Calculated properties

formula	symmetry	system	functional	remark	result
AlN (aluminum nitride)	-	Zn-C pair (Zn_{Al}–C_{N}), lowest-energy configuration for each charge state	DD-r2SCAN	the pair may not be bound; not checked against measurements	relaxation volume at charge -2, Fermi level at the top of the valence band 8.8 Å³; relaxation volume for q = -2, EF at the CBM -5.3 Å³; formation energy shift per percent of tensile biaxial (001) strain, q = -2, at EF = EV -433 meV/%; ∂E_form/∂ε for [100] uniaxial loading with free lateral relaxation, tensile strain positive, charge -2, Fermi energy at the VBM -154 meV/%
the gas-phase abstraction Ti(N(CH3)2)2Cl2 + SiH3 → Ti(N(CH3)2)2Cl + SiH3Cl	-	-	PBE0-D3(BJ)//ωB97X-D3(BJ)	the same calculation in ωB97M-V missed its lab check on activation energies	ΔH‡ (298 K, doublet path, vs. separated reactants) -4.9 kJ mol⁻¹
V_O defect in the interface region of a-ZrO2 on a-Al2O3	-	distance to interface 1 = 3.2 Å, in a-ZrO2, Zr coordination number 3	HSE	one site in one model; a lower structure may be missing; this method missed its lab check	effective correlation energy U_eff at charge state +1 -0.11 eV
In2O3:F (Ia-3, [F] = 4.8×10²⁰ cm⁻³, 1.04% of O sites)	-	periodic neutral impurities, r2SCAN lattice of the undoped host, spin-orbit coupling neglected	r²SCAN	not checked against measurements	εF − εc for the undoped host with a jellium background at matched electron concentration 0.846 eV
CH3CHCH2 on nickel-terminated δ-Ni2Si(100) (axes b < a < c) with a pre-existing silicon coverage of 13.4 atoms per nm²	-	simulation cell of 1.05 nm² in the surface plane	rev-vdW-DF2	the surface itself rearranges	shortest C-Si distance (adsorbate C, surface Si) 1.90 Å; longest carbon-hydrogen bond length in the adsorbate 1.11 Å; longest carbon-carbon bond length in the adsorbate 1.54 Å
oxygen vacancy in 2:1:1 amorphous In-Ga-Zn oxide (In:Ga:Zn cation ratio)	-	171-atom supercell, sample 1	HISS + transition-state theory with r2SCAN prefactors	a learned potential made the glass; not checked against measurements; corrected for the glass's own relaxation	log10 of the defect diffusion coefficient in cm²/s at 100 °C, with the Fermi level at the CBM and trapping at charge 0 -24.1; log10 of the defect diffusion coefficient in cm²/s at 200 °C, with the Fermi level at the CBM and trapping at charge 0 -18.9; log10 of the defect diffusion coefficient in cm²/s at 300 °C, with the Fermi level at the CBM and trapping at charge 0 -15.6
Zn monomer at an A step (square microfacet) on Rh(111)	-	-	GGA-PBEsol	-	total-energy difference, adatom at the base of the step minus adatom on the terrace -0.909 eV
uncharged aqueous species [Fe(C6H6NO6)(H2O)2]	-	distorted octahedral, sextet, ligand bound by 1 amine N and 3 carboxyl O; ligand, in any protonation state: nitrilotriacetate	B3LYP-D4/C-PCM with no outer waters	-	harmonic wavenumber of the highest-frequency mode 3822 cm⁻¹
monoclinic hafnia	-	In-In pair (In_{Hf}–In_{Hf}), charge -1, spin 1/2, about C1 symmetry, nucleus: O with 1 Hf at 2.12 Å and 2 In at 2.19 to 2.27 Å, with the most spin	DD-PBE0 on HSE06 geometries	this charge is never the stable one	a_iso(¹⁷O) -42.9 MHz; anisotropic ¹⁷O hyperfine coupling constant b (A∥ = a + 2b) -124 MHz; ¹⁷O NQCC -14.3 MHz; ∫(ρ↑ − ρ↓) dV over the atom's Voronoi cell 0.845 electrons
(001) surface of hydroxylated monoclinic ZrO2, 7.5 bridging OH groups per nm², following adsorption of 1.9 HF per nm²	-	lateral cell area of 1.07 nm²	r2SCAN+rVV10	-	mean net atomic charge (Bader) of added F with 1 Zr neighbours -0.76 e; mean F-Zr bond length for added F bonded to 1 Zr 2.001 Å
sapphire (aluminum oxide)	-	La-Ga pair (La_{Al}–Ga_{Al}), charge +1, spin 1/2, about C1 symmetry, nucleus: Al with 6 O at 1.83 to 1.95 Å, 1.92 Å from the atom with the most spin	PBEsol on HSE06 geometries	-	²⁷Al quadrupolar coupling constant 2.40 MHz; ∫(ρ↑ − ρ↓) dV over the atom's Voronoi cell 0.002 electrons
TS2 for Sc–O bond cleavage in Sc(OH)F(H2O)-OSc(OH)2(H2O) (Sc2O3 cluster model) by aqueous HF2⁻	-	3 further explicit waters, etchant at 1 mol/L, a path on which the metal first binds the new group; at this point: Sc-F forms	ωB97M-V/SMD//B3LYP-D4	-	Wiberg bond index of the forming Sc–F bond 0.10
amorphous phase of InGaZnO4 (3 K/ps quench)	-	Zn atom (neighbours O at 1.91, 1.95 and 2.01 Å; nearest metal Zn at 2.84 Å; 1.88 Å from the defect) at an O vacancy with one H 2.8 Å away (charge 0; as H on metal; the missing O was bonded to 1 Ga and 3 Zn; the metals nearest to the vacant site are Zn at 1.9 Å, In at 2.2 Å, Zn at 2.6 Å, Zn at 2.7 Å and Zn at 3.1 Å)	r²SCAN	not checked against measurements; a learned potential made the glass; it may ionize in a larger cell; the isotropic part lacks core polarization; this form is never the stable one in HSE06	isotropic HFCC of ⁶⁷Zn 242 MHz; principal ⁶⁷Zn HFCC (smallest in magnitude) 235 MHz; ⁶⁷Zn hyperfine principal value (intermediate in magnitude) 236 MHz; largest-magnitude principal component of the zinc-67 hyperfine interaction 256 MHz
F⁻-induced Si–N bond scission in SiF3-N(SiH3)2 (a cluster representing silicon nitride) in water	-	microsolvated with 1 extra H2O, 1 mol·L⁻¹ etchant, associative (via adduct)	ωB97M-V/SMD//B3LYP-D4	this method missed its lab check; with so few waters the separated reactants lie too high, so the etchant seems too reactive	ΔG of the reactant complex vs. separated reactants (25 °C) 30.2 kJ mol⁻¹; free energy of intermediate 1 (adduct) at 25 °C with respect to the separated reactants -78.8 kJ mol⁻¹; free energy of the second transition state (formation of the Si–O bond) relative to the isolated reactants at 25 °C -50.2 kJ mol⁻¹; relative free energy at 25 °C of the adduct formed as the second intermediate, with the sum of the isolated reactants set to zero -51.4 kJ mol⁻¹; ΔG‡ for H transfer via TS3 measured from the separated reactants at 25 °C -5.5 kJ mol⁻¹; G_rel of the 3rd intermediate (adduct, T = 25 °C, zero at isolated reactants) -69.4 kJ mol⁻¹
amorphous In-Zn oxide (In:Zn = 1:2)	-	Zn atom (bonded to 4 O; 2.67 Å from the defect) at interstitial H (charge +1; as a hydroxyl; nearest metals Zn at 2.5 Å, Zn at 2.6 Å, Zn at 2.6 Å, Zn at 2.7 Å and Zn at 2.9 Å)	r²SCAN	such values missed their lab check; a learned potential made the glass	⁶⁷Zn quadrupole coupling constant (C_Q) 19.1 MHz; quadrupole asymmetry parameter η 0.77
gaseous SiMe2(OMe)2	-	name: dimethoxydimethylsilane	binary-encounter-Bethe (BEB) theory on G0W0 levels//ωB97X-D3(BJ)	not checked against measurements	Maxwellian-averaged ionization rate coefficient at an electron temperature of 2 eV 2.8e-16 m³/s; Maxwellian-averaged ionization rate coefficient at an electron temperature of 3 eV 2.7e-15 m³/s; Maxwellian-averaged ionization rate coefficient at an electron temperature of 5 eV 2.1e-14 m³/s; Maxwellian-averaged ionization rate coefficient at an electron temperature of 10 eV 1.2e-13 m³/s
the transition state in the aqueous cleavage of the Ga-N bond of GaCl2(H2O)-NHGa(OH)2(H2O) (a cluster model of GaN) by OH⁻	-	3 further explicit waters, etchant at 1 mol/L, hydrolysis; at this point: Ga-N breaks	ωB97M-V/SMD//B3LYP-D4	-	WBI of the Ga–N bond to the leaving group 0.12; IAO charge on the central Ga atom 1.03 e; IAO charge on the leaving N -0.99 e
a-InGaO (In:Ga = 1:1)	-	In atom (bonded to 6 O; 3.57 Å from the defect) at interstitial H (charge +1; as a hydroxyl; nearest metals Ga at 2.3 Å, Ga at 2.4 Å, Ga at 2.7 Å, Ga at 2.8 Å and In at 2.9 Å)	r²SCAN	such values missed their lab check, which had only other elements; a learned potential made the glass	¹¹⁵In C_Q 138 MHz; quadrupole asymmetry parameter η 0.62
F on O's site in amorphous In-Zn oxide (In:Zn = 1:1)	-	at an O site originally bonded to Zn at 1.86 Å, Zn at 1.88 Å, In at 2.07 Å	HSE06 (relaxed in HSE06)	a learned potential made the glass; not checked against measurements; one site in one model	Fermi level, counted upwards from the conduction band minimum, at which the ion takes two electrons and parts into a neutral O vacancy and a distant ion (charge +1) 0.44 eV
aqueous [Mn(NO3)2(H2O)4]	-	pentagonal bipyramidal, sextet, ligand bound by 3 O; ligand, in any protonation state: nitrate	ωB97M-V/SMD//B3LYP-D4 with no outer waters	-	intrinsic atomic orbital partial charge on manganese 1.46 e; average charge of one NO3 ligand from intrinsic atomic orbital analysis -0.86 e; IAO group charge averaged over the water ligands 0.07 e; IAO partial charge of the most positively charged hydrogen atom 0.435 e; Mn spin population 4.81
TiN (titanium mononitride)	Fm-3m	ordered W-for-Ti substitution (1 per 8 Ti sites), neutral Ti7WN8 cell of symmetry Fm-3m, in tension along [100], other stresses relaxed	RPBE	-	true stress at 15% tensile strain 27.8 GPa; true stress at 17.5% tensile strain 26.7 GPa
pristine cobalt (0001) substrate	-	surface Co atom (bonded to H and 9 Co, and to C of the adsorbate; level with the adsorbate-free surface's top heavy atom) beside intact adsorbed CoCp2, adsorbate coverage of 1.19 per nm²	PBEsol ΔSCF on r2SCAN+rVV10 geometries	its lab check passed, but had no case like this; partly dissociated, with a bond stretched by over 18%; at best metastable, as a reacted form is lower; about the mean of a spin-split line	cobalt 2p3/2 core-electron binding energy shift (ΔCEBE) from the same level in the substrate -0.13 eV
a-TiO2	-	reaction Ti-O + CH3OH → Ti-OCH3 + H-O of one molecule with one Ti-O bond, attack on the Ti of an TiO5 unit at one 2.08 Å bond chosen for a low saddle point, leaving O shared by 2 Ti with a bridging angle of 143°	PBE0-D3(BJ) on r2SCAN+rVV10 geometries	a learned potential made the glass	calculated Eg(Γ) before the molecule arrives 4.97 eV; calculated supercell band gap at Γ with the unreacted molecule nearby 4.93 eV
surface reaction Si3H8(ads) → SiH3SiHSiH3(ads) + H(ads) on Ni/Si-terminated NiSi(111) initially covered with CH2CHCH2 at 1.7 per nm²	-	simulation cell of 1.16 nm² in the surface plane	optB88-vdW//rev-vdW-DF2	the same calculation in rev-vdW-DF2 missed its lab check on clean surfaces' barriers; getting through the layer probably has a higher barrier	activation energy from the adsorbed reactant 0.28 eV; activation barrier for the back reaction starting from separately adsorbed products 1.56 eV; Ea,app (from the gas-phase reactant) -0.47 eV
Ruddlesden-Popper Ba4Ti3O10	-	(001) film at +2% biaxial strain, space group Fmm2, the ideal Ruddlesden-Popper cell's axes a ≤ b	GGA-PBEsol	the same calculation in r2SCAN+rVV10 missed its lab check; the cell is polar, so this may be a frozen ferroelectric's response; r2SCAN+rVV10 missed a lab check of how strain shifts anatase's soft mode	soft-mode frequency along the a axis 144 cm⁻¹; frequency of the soft mode polarized along b 144 cm⁻¹; c-axis soft-mode frequency 170 cm⁻¹; Δε_soft/ε_ion along a 0.30; soft-mode dielectric strength normalised to the sum over all polar phonons (E ∥ b) 0.30; relative weight of the soft mode in the phonon part of the permittivity (E ∥ c) 0.25
RuAl(110) (clean surface)	-	C atom (bonded to O and 2 C) of intact adsorbed phenol, adsorbate coverage of 1.00 per nm²	r2SCAN on r2SCAN+rVV10 geometries	-	Bader charge on C in the ground state 0.28 e; C Bader charge (core-hole state, incl. hole charge) -0.72 e; number of electrons gained by the adsorbate on core-hole formation from Bader analysis, which overestimates the charge transfer 0.82
an O vacancy with added 2 H near the interface of amorphous HfO2 on amorphous SiO2	-	5.5 Å into the amorphous HfO2 from interface 1	HSE	one site in one model; the passivant doesn't stay bonded at the defect; this method missed its lab check	isotropic HFCC (177Hf) of the atom with the largest spin population, charge state +3 276.8 MHz
(001)-(2×1) surface of Ge, clean away from the reaction site	-	reaction CH3* + H* → CH4(g) (recombinative desorption) at facing atoms of two dimer rows (Ge-CH3 and Ge-H), 2.56 nm² slab cell	transition-state theory on HSE06-D3(BJ)//r2SCAN+rVV10	r2SCAN+rVV10 missed its lab check on barriers	log10 k (k in s⁻¹) at 300 °C -4.9; log10 k (k in s⁻¹) at 400 °C -2.2; log10 k (k in s⁻¹) at 500 °C -0.2
amorphous In-Zn oxide (In:Zn = 5:1)	-	defect-free	HSE06 on r2SCAN geometries	such values missed their lab check; a learned potential made the glass	mean size of the quadrupole coupling C_Q of ⁶⁷Zn, highest of 7 quenched samples 23.9 MHz; 1σ variation of the mean ⁶⁷Zn C_Q magnitude across 7 quenched samples 1.7 MHz
GaAs (gallium(III) arsenide)	-	B-As pair (B_{Ga}–As_{Ga}), charge +1, spin 1/2, about Cs symmetry, nucleus: As with 4 As at 2.49 to 2.65 Å, part of the defect, 2.65 Å from the atom with the most spin	HSE	the isotropic part lacks core polarization; in a test radical the isotropic part was over 25% off the all-electron value	smallest-magnitude principal value of the ⁷⁵As hyperfine tensor 2422 MHz; arsenic-75 hyperfine tensor eigenvalue with the middle absolute value 2474 MHz; largest-magnitude principal value of the ⁷⁵As hyperfine tensor 2486 MHz
gaseous Y(NH2)(NEtMe)2⁻	-	doublet, anion of: amidobis(ethylmethylamido)yttrium	ωB97X-D3(BJ)	-	Hirshfeld charge on Y 0.21 e; Hirshfeld partial charge on the amido ligand -0.36 e; least positive Hirshfeld charge on one ethylmethylamido ligand -0.44 e; most positive Hirshfeld charge on one ethylmethylamido ligand -0.41 e; Hirshfeld Nα − Nβ for the Y atom 0.85; Hirshfeld spin population of the amido group 0.02
SiH3(NMe2) adsorbed on a free monolayer of MoSe2	-	0.66 intact molecules per nm²	r2SCAN+rVV10	-	surface distortion energy 0.00 eV; ΔE_def of the adsorbate 0.01 eV; interaction energy between the deformed adsorbate and the deformed surface -0.46 eV; adsorption energy contribution from nonlocal vdW correlation -0.31 eV